Computed values

Compound & Symmetry & Case & Functional & Result \\
\hline
AgAuBi2O4 & C2/m & - & HSE06 & enthalpy of formation -0.68 eV atom⁻¹ \\
Mg2PtAg & Cmmm & - & r²SCAN+SOC & cell volume per atom 16.5 A^3/atom \\
AgInNi4 & Cmmm & - & HSE06 & enthalpy of formation 0.16 eV atom⁻¹ \\
CLu5 & R-3m & fixed Sc5C cell & PBEsol & DOS within ~0.2 eV of EF 0.899 states/eV per atom \\